DFT results

formula; symmetry; system; functional; remark; result
Si; Fd-3m, cubic; N interstitial at the interstitial-type Frank partial dislocation, Burgers vector 1/3⟨111⟩, line along ⟨110⟩, fault plane (111), core structure: 5/7 ring, with every atom fourfold, one defect per 15.4 Å of line; DFT-r2SCAN; not checked against measurements; "(+1/0) transition level above the bulk valence band maximum for the defect at the dislocation core 0.24 eV; +1/0 charge-state transition energy in the bulk crystal, away from the dislocation, referenced to the bulk valence band edge 0.24 eV; 0/-1 charge-state transition energy in the bulk crystal, away from the dislocation, referenced to the bulk valence band edge 0.57 eV"
SiC; P63mc; Cu on Si's site at the Si core of the basal 30° Shockley partial, 4H polytype, Burgers vector 1/3⟨1-100⟩, line along ⟨11-20⟩, glide plane (0001), core structure: glide set, with its core atoms paired along the line, one defect per 12.3 Å of line; HSE06 on r²SCAN geometries; not checked against measurements; "0/-1 charge-state transition energy in the bulk crystal, away from the dislocation, referenced to the bulk valence band edge 1.23 eV; -1/-2 charge-state transition energy in the bulk crystal, away from the dislocation, referenced to the bulk valence band edge 1.87 eV; -2/-3 charge-state transition energy in the bulk crystal, away from the dislocation, referenced to the bulk valence band edge 2.77 eV"
AsGa; F-43m, cubic; substitutional As on the Ga site at the Ga-core 90° Shockley partial, Burgers vector 1/6⟨112⟩, line along ⟨110⟩, glide plane (111), core structure: glide set, with the double-period reconstruction, one defect per 16.0 Å of line; HSE06 on r²SCAN geometries; "not checked against measurements; includes the potential of a charged line, which depends on the cell"; (+2/+1) transition level above the bulk valence band maximum for the defect at the dislocation core 0.86 eV